{"compound": "MoS2", "system": "2D form, uniaxial Δa/a0 = +1%, with a the shortest lattice vector", "method": "GGA-PBE", "electron affinity [eV]": 4.3}
{"compound": "NiCdPCl", "space_group": "#119", "method": "MACE-MPA-0 (machine-learned potential)", "volume [Å³/atom]": 20}
{"compound": "Ta2H", "space_group": "C2/m", "method": "r²SCAN", "remark": "doubtful: it includes the strain energy of another functional's geometry", "formation energy [eV/atom]": -0.1, "experiment": "Ta2H (phase not stated): formation enthalpy = -32.6 kJ/mol (single crystal, 298 K)"}
{"compound": "ZrHfSr2O6", "space_group": "#87", "system": "ε_biax = +1.6% in the (001) plane, all other strains zero", "method": "HSE", "theoretical smallest direct gap [eV]": 5.430}
{"compound": "Al2AsP", "space_group": "R3m", "system": "+0.5% biaxial strain in the (11-20) plane", "method": "GGA-PBEsol", "lowest optical phonon at the zone centre (negative if imaginary) [cm⁻¹]": 61.83, "mean electronic relative permittivity": 8.932, "long-wavelength refractive index (mean over directions)": 2.989}
{"compound": "CsKH6HfO6", "space_group": "#146", "method": "HSE06@PBE", "theoretical smallest direct gap [eV]": 6.719}
{"compound": "H4InNF4", "space_group": "I4/mcm", "system": "on the lattice of H4GaNF4", "method": "DFT-LDA", "theoretical smallest direct gap [eV]": 4.156}
{"compound": "SiC", "space_group": "#166", "method": "HSE", "theoretical band gap [eV]": 1.2, "experiment": "SiC (6H, P63mc): band gap = 3.0 eV (298 K)"}